When ScPbIO6 (space group P312) is calculated with DFT (r2SCAN), the cell parameter a is 5.379 Å and the lattice parameter c is 5.267 Å.

We ran hybrid DFT (HSE06) on a neutral Pt vacancy (site 3 of 4) in Ca2Pt7CuP3 (space group I-4m2) (calculated in a cell of 26 atoms) and found that its average DOS within approximately ±0.4 eV of the Fermi level is 0.300 states/eV per atom.

When As incorporated on the Si sublattice in CaCo2SiGe (space group I4mm) (substituted fraction x = 1/5) is calculated with optB86b-vdW, the average DOS within approximately ±0.4 eV of the Fermi level is 0.559 states/eV per atom.

We ran RPA@r2SCAN on Li3AlGa2S6 (space group Cm) (remark: doubtful: it includes the strain energy of another functional's geometry) and found that its energy of mixing ΔE_mix (reference states: LiAlS2 and LiGaS2, both in space group R3m) is 3.380 meV per atom.

We ran DFT-PBEsol on a neutral Ga vacancy in Sr4Zn3Ga (space group Pmm2) (32-atom cell, μ_i = μ_i(pure element)) and found that its E_form is 1.2 eV.

We ran DFT (r2SCAN) on Zr incorporated on the Y sublattice in YCuSe2 (space group P21/c) (substituted fraction x = 1/8) and found that its net spin magnetization integrated over the cell is 1 μB and its largest atomic spin magnetic moment is 0.549 μB.

We ran DFT (r2SCAN) on a (001)-oriented LaPdIn2 surface (space group Cmcm) (d_slab = 14.9 Å) and found that its surface energy per unit area is 1.1 J m⁻².

When a neutral In self-interstitial in La2Rh4InSn3 (space group P-4m2) (30-atom cell, μ_i = μ_i(pure element)) is calculated with hybrid DFT (HSE06) (remark: doubtful: it includes the strain energy of another functional's geometry), the E_form is 1.8 eV.